{"compound": "tetragonal NbAl₃", "space_group": "I4/mmm", "system": "D0₂₂, shear (010)/[100], all other stress components relaxed", "method": "DFT-r2SCAN", "remark": "this method missed its lab check", "ideal shear strength (first peak of the true stress) [GPa]": 26.3, "ratio of the ideal strength to the shear modulus": 0.176}
{"compound": "rhombohedral Sb₂Te₃", "space_group": "R3̄m", "system": "tetradymite structure, (0001)[11̄00] shear, other stresses relaxed", "method": "r2SCAN+rVV10", "remark": "this method missed its lab check", "ideal shear strength (first peak of the true stress) [GPa]": 0.49, "ratio of the ideal strength to the shear modulus": 0.030}